Calculated properties

PET-OMAD-S (machine-learned potential) gives MgCdZn4Se6 (P3m1) (remark: without LO-TO splitting) a top zone-centre optical mode of 318 cm^-1.

LDA predicts that C₅H₂BrI₂N (P2₁/c, monoclinic) has a calculated VBM–CBM gap of 2.68 eV.

PBEsol predicts that μ-Co₆Ta₇ (external pressure of 1.5 GPa) has a volume per atom of 13.8 Å^3/atom.

PBEsol gives AlCoMnPt (F4̄3m, cubic) (-0.5% isotropic strain within the (110) plane) a m_L (most magnetic element) of 0.028 μ_B, an E_strained − E_unstrained of 0.803 meV atom⁻¹ and an average in-plane stress (tensile positive) of -1.925 GPa.

mBEEF predicts that Sc2RuFeO6 (P4/mmm) has a net magnetic moment μ of 0.59 Bohr magnetons per atom.

r²SCAN+D3(BJ) gives S₂Se₄SnV₂ (C2/m, monoclinic) an avg. NN distance at the Sn site (4 neighbors) of 2.761 Å.

r2SCAN predicts that ScHfFeGe2 (C2/m) has a Debye temperature from elastic constants of 401.8 K.

r2SCAN predicts that IPbSbSe₂ (C2/m, monoclinic) (external pressure of 6 GPa) has an electron band mass of 0.25 m₀.

DD-RSH-CAM gives C₁₆H₄F₆P₂Te₂ (P1̄, triclinic) a calculated VBM–CBM gap of 2.43 eV.

PBEsol gives CuIn₃Lu₄ (P4/mmm, tetragonal) (+2.4% isotropic strain within the (001) plane) a volume per atom of 22.9 Å^3/atom.

r2SCAN predicts that AlCo₂Ta₂ (P4/mbm, tetragonal) (+3% isotropic strain within the (001) plane) (remark: doubtful) has an E_strained − E_unstrained of 20.30 meV atom⁻¹.

r2SCAN predicts that Co₂NiPtTi₂W₂ (Cmmm, orthorhombic) (+1% isotropic strain within the (001) plane) has a density of states N(E) averaged over approximately E_F ± 0.2 eV of 0.888 states/eV per atom, an E_strained − E_unstrained of 2.062 meV atom⁻¹ and an average in-plane stress (tensile positive) of 2.499 GPa.